DFT results

[r²SCAN] TaRu2 in I41/amd, (001) surface, 6.0 Å film: near-Fermi-level density of states (DOS, window half-width ≈ 0.2 eV) = 0.965 states/eV per atom
[LDA] CaNi4Sb2 in P42/mnm, (100) surface, 3.8 Å film: near-Fermi-level density of states (DOS, window half-width ≈ 0.2 eV) = 1.368 states/eV per atom
[LDA] AuAl in P4/nmm, (001) surface, 15.8 Å film: near-Fermi-level density of states (DOS, window half-width ≈ 0.2 eV) = 0.248 states/eV per atom
[optB88-vdW] (110)-oriented Ir4MgSc5 surface in P4/mmm, No. 123, 6.6 Å thick layer: near-Fermi-level density of states (DOS, window half-width ≈ 0.2 eV) = 0.747 states/eV per atom
[r²SCAN] Al3Co2PtZr3 in P-62m, No. 189: near-Fermi-level density of states (DOS, window half-width ≈ 0.2 eV) = 0.535 states/eV per atom
[LDA] FePd3 in R-3m, No. 166: near-Fermi-level density of states (DOS, window half-width ≈ 0.2 eV) = 0.993 states/eV per atom, mean magnitude of the group velocity on the Fermi surface = 3.512 10⁵ m/s, electron spin polarization in an energy window around EF = -27.88 %, largest local magnetic moment (spin contribution) = 3.052 μ_B [experiment: FePd3 (Cu3Au type, Pm-3m): ordered moment 2.72 μB (for Fe, ordered state)]
[optPBE-vdW] AuPt4 in I4/m, No. 87: near-Fermi-level density of states (DOS, window half-width ≈ 0.2 eV) = 1.434 states/eV per atom
[r²SCAN] (100)-oriented AgPd2Sc2 surface in P4/mbm, No. 127, 3.7 Å thick layer (remark: doubtful): near-Fermi-level density of states (DOS, window half-width ≈ 0.2 eV) = 0.802 states/eV per atom
[LDA] VCr in Cmmm, (010) surface, 10.4 Å film: near-Fermi-level density of states (DOS, window half-width ≈ 0.2 eV) = 0.987 states/eV per atom
[LDA (VWN)] MoV in Pm-3m, No. 221: near-Fermi-level density of states (DOS, window half-width ≈ 0.2 eV) = 0.672 states/eV per atom, mean magnitude of the group velocity on the Fermi surface = 6.813 10⁵ m/s
[r2SCAN+SOC] (11-20)-oriented Au2Ga2LaZn surface in P-3m1, No. 164, 8.7 Å thick layer: near-Fermi-level density of states (DOS, window half-width ≈ 0.2 eV) = 0.576 states/eV per atom
[HSE06] (010)-oriented Al2GaHf3PdRh2 surface in Amm2, No. 38, 6.2 Å thick layer: near-Fermi-level density of states (DOS, window half-width ≈ 0.2 eV) = 0.765 states/eV per atom
[r2SCAN+rVV10] (010)-oriented AlCo2NiPt2 surface in C2/m, No. 12, 5.5 Å thick layer: near-Fermi-level density of states (DOS, window half-width ≈ 0.2 eV) = 0.694 states/eV per atom, electron spin polarization in an energy window around EF = -48.23 %, largest local magnetic moment (spin contribution) = 2.072 μ_B
[LDA] Se2V in Cmce, No. 64, nanosheet, layer number N = 1: near-Fermi-level density of states (DOS, window half-width ≈ 0.2 eV) = 0.447 states/eV per atom, electron spin polarization in an energy window around EF = -6.68 %, largest local magnetic moment (spin contribution) = 0.902 μ_B
[optB88-vdW] (110)-oriented Hf4MoPd surface in P4/mmm, No. 123, 11.7 Å thick layer: near-Fermi-level density of states (DOS, window half-width ≈ 0.2 eV) = 1.197 states/eV per atom
[r²SCAN] (10-10)-oriented Al5Co surface in P-3m1, No. 164, 9.7 Å thick layer: near-Fermi-level density of states (DOS, window half-width ≈ 0.2 eV) = 0.484 states/eV per atom, electron spin polarization in an energy window around EF = -23.62 %, largest local magnetic moment (spin contribution) = 1.557 μ_B
[r2SCAN+SOC] Ru5TaTi4 in P4/mmm, No. 123 (remark: doubtful): near-Fermi-level density of states (DOS, window half-width ≈ 0.2 eV) = 0.405 states/eV per atom
[PBEsol] (11-20)-oriented CCuNb2S2 surface in P3m1, No. 156, 10.0 Å thick layer: near-Fermi-level density of states (DOS, window half-width ≈ 0.2 eV) = 0.381 states/eV per atom
[r²SCAN] AlZnZr2, (100) slab, approximately 11 Å in thickness, {110}-oriented in the parent tetragonal frame, indium in place of the outermost aluminum: near-Fermi-level density of states (DOS, window half-width ≈ 0.2 eV) = 0.822 states/eV per atom
[r²SCAN] Sc2PtPdGa4 in Amm2: near-Fermi-level density of states (DOS, window half-width ≈ 0.2 eV) = 0.361 states/eV per atom
[HSE06] (001)-oriented Cr2ScTe4 surface in C2/m, No. 12, 12.2 Å thick layer: near-Fermi-level density of states (DOS, window half-width ≈ 0.2 eV) = 0.214 states/eV per atom, electron spin polarization in an energy window around EF = 99.43 %, largest local magnetic moment (spin contribution) = 3.806 μ_B
[r²SCAN] (110)-oriented Fe4MgRh5 surface in P4/mmm, No. 123, 4.2 Å thick layer: near-Fermi-level density of states (DOS, window half-width ≈ 0.2 eV) = 0.504 states/eV per atom, electron spin polarization in an energy window around EF = -47.54 %, largest local magnetic moment (spin contribution) = 3.474 μ_B
[PBEsol] HfSi2, (0001) slab, thickness of about 11 Å, with substitution of the outermost Hf by Zr (remark: doubtful): near-Fermi-level density of states (DOS, window half-width ≈ 0.2 eV) = 0.373 states/eV per atom
[SG4] NiCu2Al2, (010) film, about 7 Å thick ({001} on the underlying tetragonal axes) (remark: doubtful): near-Fermi-level density of states (DOS, window half-width ≈ 0.2 eV) = 0.360 states/eV per atom
[HSE06] (11-20)-oriented CoNiRu2 surface in P-6m2, No. 187, 3.9 Å thick layer: near-Fermi-level density of states (DOS, window half-width ≈ 0.2 eV) = 0.347 states/eV per atom, electron spin polarization in an energy window around EF = -25.20 %, largest local magnetic moment (spin contribution) = 2.216 μ_B
[r²SCAN] (010)-oriented CNbTi2 surface in C2/m, No. 12, 10.6 Å thick layer: near-Fermi-level density of states (DOS, window half-width ≈ 0.2 eV) = 0.869 states/eV per atom
[WC] (11-20)-oriented Cu3NiSi2Sr2 surface in P3m1, No. 156, 10.2 Å thick layer: near-Fermi-level density of states (DOS, window half-width ≈ 0.2 eV) = 0.496 states/eV per atom
[HSE06] MgRh2Bi4 in R-3m, (10-11) surface, 11.6 Å film (remark: doubtful): near-Fermi-level density of states (DOS, window half-width ≈ 0.2 eV) = 0.503 states/eV per atom
[HSE06] ordered In0.6Ga0.4P0.2Sb0.8 in R3m, No. 160: near-Fermi-level density of states (DOS, window half-width ≈ 0.2 eV) = 0.043 states/eV per atom
[rev-vdW-DF2] YNi2Ga in R-3m: near-Fermi-level density of states (DOS, window half-width ≈ 0.2 eV) = 0.612 states/eV per atom, mean magnitude of the group velocity on the Fermi surface = 4.834 10⁵ m/s
[PBEsol] BiBrMnSe2, (001) slab, thickness of about 13 Å, with substitution of the outermost Bi by In: near-Fermi-level density of states (DOS, window half-width ≈ 0.2 eV) = 0.259 states/eV per atom, electron spin polarization in an energy window around EF = 99.85 %, largest local magnetic moment (spin contribution) = 4.097 μ_B
[HSE06] (010)-oriented AuNi3Sn3 surface in Cm, No. 8, 10.0 Å thick layer: near-Fermi-level density of states (DOS, window half-width ≈ 0.2 eV) = 0.428 states/eV per atom